crystal, space group, method, K0 [GPa]
HfTaB4, No. 71, r2SCAN meta-GGA, 286
Ir6ZnAl5, No. 123, r2SCAN meta-GGA, 249
Pt3CuAg2, No. 166, r2SCAN meta-GGA, 190
CsMg4Sb2O6F7, No. 149, r2SCAN meta-GGA, 74
Zn4In5Ga3S16, No. 166, r2SCAN meta-GGA, 82
Ti8Ga5N4, P-6m2, r2SCAN meta-GGA, 162
Na8Ag3Cd, P422, GGA-PBEsol, 19
La6IrGa2, No. 189, GGA-PBEsol, 55
Mn2ZnC, No. 194, r2SCAN meta-GGA, 141
CuO2, Pbca, r2SCAN+U, 114
Ba6Ti4Nb4O19, No. 38, r2SCAN meta-GGA, 132
Li2Mg5Ga4Te12, No. 7, r2SCAN meta-GGA, 31
indium beta-alumina (InAl11O17), -, r2SCAN meta-GGA, 170
RbGaSe2, C2/c, r2SCAN+rVV10, 29
Cs2CaH4, No. 139, r2SCAN+rVV10, 18
Ba4Nb6O13, No. 107, r2SCAN meta-GGA, 165
Ba2PdS2F2, Cmcm, r2SCAN+rVV10, 42
Tl2Bi2SnO6, No. 147, r2SCAN+rVV10, 40
W3Te2Se4, No. 8, r2SCAN+rVV10, 45
Hf2Zr2C3Bi2, P-3m1, GGA-PBEsol, 76
BeGa2O4, No. 227, r2SCAN meta-GGA, 210
Hf3CoSi3, No. 63, r2SCAN meta-GGA, 176
Fe2TaN3, No. 36, r2SCAN meta-GGA, 126
Y6IrO12, No. 148, r2SCAN meta-GGA, 155